DFT results

compound, space group, case, functional, surface energy [J/m2]
cadmium pyrotantalate, Fd-3m, (211) facet, DFT (r2SCAN), 1.58